Simulation summary

With DFT-PBEsol, we obtain for tetragonal CuY2ScN (No. 123) an energy of formation of -0.8 eV per atom.
With DFT-PBEsol, we obtain for tetragonal InGeGaTe3 (No. 107) (under biaxial strain of +2% in the (100) plane) a volume of 27 Å³ per atom.
Calculations on rhombohedral Ba2AuCu2 (No. 166) (cell parameters taken from Ba2RhCu2) with DFT-r2SCAN yield a resistivity times mean free path, ρλ (along c) of 34.72 10⁻¹⁶ Ω m².
With DFT-r2SCAN, we obtain for rhombohedral PdRuF6 (No. 148) (under biaxial strain of -1% in the (0001) plane) (remark: doubtful: two programs disagree under PBEsol) a density of states within about 0.2 eV of the Fermi level of 0.549 states/eV per atom.
Calculations on tetragonal ordered In0.5Ga0.5BN2 (No. 121) (under 4.5 GPa pressure) with DFT-r2SCAN (remark: without LO-TO splitting) yield a top optical phonon of 923 cm⁻¹.
With DFT-HSE06, we obtain for In4Al2NSbAs4 (Pm) a volume of 25 Å³ per atom.
Calculations on rhombohedral BaPt2In (No. 166) with r²SCAN+rVV10 yield a density of states within about 0.2 eV of the Fermi level of 0.393 states/eV per atom and a mean Fermi velocity of 5.848 10⁵ m/s.
Calculations on monoclinic ZrTaV10 (No. 12) with MS1 yield a density of states within about 0.4 eV of the Fermi level of 1.606 states/eV per atom.